- Heusler MnFe2Al (Fm-3m): AM05 net magnetic moment 0.51 μB/atom; vs experimental value: saturation moment per atom 0.395 μB (L2_1)
- TiHf2NbO8 (C2/m): DFT-PBEsol (remark: doubtful) density of states within about 0.4 eV of the Fermi level 0.312 states/eV per atom, spin polarisation near the Fermi level 57.72 %
- LiInO2 (I41/amd), -1.2% biaxial strain in the (001) plane: PBE+D3(BJ) calculated smallest direct gap 2.371 eV
- CuCoNb6 (No. 200): DFT-r2SCAN volume 16.3 Å³/atom
- Sn3AgAu (No. 5): DFT-PBEsol lattice constant a 6.363 Å, lattice constant b 11.76 Å, lattice constant c 6.348 Å, density 9.277 g/cm³, mean distance to the nearest neighbour 2.766 Å, β of the conventional cell 94.86 °
- SrLi2 (No. 227), fixed Li2Ca cell: DFT-r2SCAN (remark: doubtful) density of states within about 0.2 eV of the Fermi level 0.849 states/eV per atom
- rutile (TiO2): GW (G0W0 from LDA) calculated band gap 3.18 eV; vs experimental value: band gap 3.02 eV (rutile, direct)
- NaYAsBr (R3m), -1% biaxial strain in the (0001) plane: DFT-PBE volume 27.7 Å³/atom
- Al4BaSi3 (No. 123): DFT-PBE density of states within about 0.2 eV of the Fermi level 0.388 states/eV per atom
- Nb2Ta8B5 (No. 12): SevenNet-0 (machine-learned potential) shear modulus (Hill average) 32.08 GPa, Young's modulus (Hill average) 90.51 GPa
- In2GaAlS6 (R3): DFT-r2SCAN calculated smallest direct gap 1.783 eV
- AlGa3Nb4 (No. 47): MACE-MPA-0 (machine-learned potential) lowest optical phonon at the zone centre (negative if imaginary) 38.72 cm⁻¹